non-crystalline SiO2 carrying 4.1 Si-CH3 terminations per nm² of surface, surface Si atom (bonded to 2 O and C, and to F of the adsorbate; 0.4 Å below the adsorbate-free surface's top heavy atom) beside reacted XeF2 (split into Xe (with no bond to the surface), CH3F (with CH3 from the slab, with no bond to the surface) and F (on Si)), adsorbate coverage of 0.69 per nm²
functional: r2SCAN on r2SCAN+rVV10 geometries
remark: one small patch, and a learned potential made the glass; other products may be lower
Bader effective charge of silicon in the ground state: 3.12 e
atoms-in-molecules (AIM) charge on Si with the core vacancy present and its charge counted: 3.04 e

SiMe3(NMe2) adsorbed on bare C54-TiSi2(001), coverage 0.64 per nm², intact
functional: rev-vdW-DF2
remark: the thin slab distorts; the surface is metastable, as it has a lower form; a bond of the surface opens
shortest bond from adsorbate N to surface Ti: 2.42 Å

second transition state in the aqueous cleavage of the Hf-N bond of Hf(NH2)3-NHHf(NH2)3 (a cluster model of a nitrogen-rich nitride of Hf) by HF with H3O⁺, 3 further explicit waters, etchant at 1 mol/L, its parts already together, a path on which the metal first binds the new group; at this point: Hf-N breaks
functional: B3LYP-D4/C-PCM
internuclear distance of the scissile Hf–N bond to the leaving group: 3.309 Å
magnitude of the imaginary vibrational frequency: 86 cm⁻¹

amorphous multicomponent oxide with In, Ga and Zn cations in a mole ratio of 4:2:3, O atom (bonded to 2 In and 1 Ga; 3.03 Å from the defect) at an O vacancy (charge +2; the missing O was bonded to 1 In, 1 Ga and 1 Zn; nearest metals Zn at 2.2 Å, In at 2.2 Å, Ga at 2.3 Å, Zn at 3.3 Å and In at 3.4 Å)
functional: r2SCAN
remark: not checked against measurements; a learned potential made the glass; without the cell's charged background, about 0.2 eV higher per unit of positive charge; with the core hole its sign may differ
ΔEB(O 1s, initial state) with respect to the pristine-film O average: -0.24 eV
O 1s binding energy shift without final-state effects, relative to the same atom in the absence of the defect: -0.36 eV